Computed values

CsRb2NbSe3Te in No. 8, +3% uniaxial strain along [010] / r²SCAN+SOC / atomic volume 40.4 Å^3/atom
CaZr2Co2 in No. 139 / r²SCAN+rVV10 / atomic volume 19.6 Å^3/atom
hafnium indium carbide MAX phase, at 12 GPa / PET-MAD-S 1.6 (machine-learned potential) / atomic volume 16.1 Å^3/atom
InGa4N4Sb in Cm / DFT-r2SCAN / atomic volume 14.7 Å^3/atom
HgScAu2Si2 in No. 187, +3% biaxial strain in the (0001) plane / DFT-HSE06 / atomic volume 18.8 Å^3/atom
Ni2PdSn in No. 63 / MACE-MPA-0 (machine-learned potential) / atomic volume 14.1 Å^3/atom
Ga2AlN2As in No. 44 / PET-OMat-S (machine-learned potential) / atomic volume 14.7 Å^3/atom
Cd3S2Se in No. 5 / BEEF-vdW / atomic volume 24.4 Å^3/atom